First-principles data

compound & symmetry & case & method & non-dissociative H2O adsorption energy with the r2SCAN functional [eV] \\
\hline
Ta3Be2B4 & C2/m & (001) surface & DFT (r2SCAN) & -0.84 \\
Ba3SrSn2RuO10 & P4/nmm & (001) surface & DFT (r2SCAN) & -0.80 \\
AgNiCo4S8(100) surface & F-43m, no. 216 & - & DFT (r2SCAN) & -0.73 \\
Cu2GaS3(010) surface & Fdd2, no. 43 & - & DFT (r2SCAN) & -0.96 \\
Pt4Cu2ZnAl(112) surface & P4/mmm, no. 123 & - & DFT (r2SCAN) & -0.68 \\
CaY3Sb4S12 & Pm & (100) surface & DFT (r2SCAN) & -0.83 \\
TaMo3Au2(001) surface & P21/m, no. 11 & - & DFT (r2SCAN) & -0.25 \\
ordered Mg0.2Cd0.2Zn0.6O(100) surface & Pna21, no. 33 & - & DFT (r2SCAN) & -1.12 \\
Ta5Zn & P4/mmm & (001) surface & DFT (r2SCAN) & -0.81 \\
hexagonal WN(0001) surface & P-6m2, no. 187 & - & DFT (r2SCAN) & -0.57 \\
NbIn4 & Im-3m & (110) surface & DFT (r2SCAN) & -0.79 \\
Ti5Ge4N3(0001) surface & R-3m, no. 166 & - & DFT (r2SCAN) & -0.12 \\
V5S8(001) surface & C2/m, no. 12 & - & DFT (r2SCAN) & -0.54 \\
HfNb4C5 & I4/mmm & (001) surface & DFT (r2SCAN) & -0.64 \\
Tc3Ge2As(001) surface & P212121, no. 19 & - & DFT (r2SCAN) & -0.84 \\
Co4Ni5Pt9(191) surface & Cmmm, no. 65 & - & DFT (r2SCAN) & -0.55 \\